First-principles data

According to r2SCAN meta-GGA, AlPt2Ca2 (space group Fdd2) has an incompressibility of 78 GPa.
According to r2SCAN meta-GGA, HgLu3N (space group Pm-3m) has an incompressibility of 108 GPa.
At the r2SCAN meta-GGA level, BiOS (space group Cmce) shows an incompressibility of 91 GPa.
At the r2SCAN meta-GGA level, Ni2MgSi2 (space group I4/mmm) shows an incompressibility of 132 GPa.
At the r2SCAN+rVV10 level, ordered AlAs0.25P0.75 (space group Amm2) shows an incompressibility of 88 GPa.
According to r2SCAN meta-GGA, stannite-type ZnAg2GeS4 has an incompressibility of 66 GPa.
At the r2SCAN+rVV10 level, CuKTe2 (space group P4/nmm) shows an incompressibility of 31 GPa.
At the r2SCAN+rVV10 level, TiScN2 (space group R-3m) shows an incompressibility of 259 GPa.
According to r2SCAN meta-GGA, CaHf15O31 (space group P1) has an incompressibility of 208 GPa.
According to r2SCAN meta-GGA, ZnRu5Si4 (space group P4/mmm) has an incompressibility of 246 GPa.
According to r2SCAN meta-GGA, MoZrN2 (space group P63/mmc) has an incompressibility of 289 GPa.
According to r2SCAN meta-GGA, IrMnHf2 (space group Fm-3m) has an incompressibility of 203 GPa.